Calculated properties

Q: What does r²SCAN give for a Zr-for-Nb substitution in Ba$_{4}$CaNb$_{3}$O$_{12}$ (Im-3m) (sublattice concentration 1/6)?
A: The lattice parameter a is 8.362 angstrom, the average distance from the impurity site to the 6 nearest atoms is 2.104 angstrom and the lattice volume change on a per-atom basis is 1.115 %.

Task: estimate the GGA-PBEsol result for the (010) facet of Ga$_{2}$SSe$_{2}$ (Cm) (9.4 Å thick film).
Answer: VBM depth below vacuum 5.65 eV

Q: What does GGA-PBEsol give for the (001) surface of NiCu (C2/m) (17.0 Å film)?
A: The largest local magnetic moment (spin contribution) is 0.340 μ_B.

Q: What does optB88-vdW give for the (10-11) facet of AlB$_{2}$ (P6/mmm) (18.3 Å thick film)?
A: The workfunction is 4.34 eV.

Q: What does PET-OMat-S (machine-learned potential) give for SSe$_{2}$Y$_{2}$ (Immm)?
A: The lowest zone-center optical phonon frequency (negative if imaginary) is 84.20 cm-1.

Q: What does HSE06@PBE give for an isolated sheet of MoSeTe (P6$_{3}$mc) (2 layers thick)?
A: The theoretical bandgap energy is 1.19 eV.

Q: What does r²SCAN give for the (110) facet of Au$_{3}$Ge$_{2}$Sn$_{2}$ (C2/m) (11.3 Å thick film)?
A: The surface energy σ is 0.55 J m-2.

Task: estimate the GGA-PBEsol result for the (10-11) facet of F$_{6}$Mn$_{2}$Sr (P-31m) (14.0 Å thick film) (remark: doubtful: the result may have an error that comes from the set-up or the analysis).
Answer: largest local magnetic moment (spin contribution) 4.348 μ_B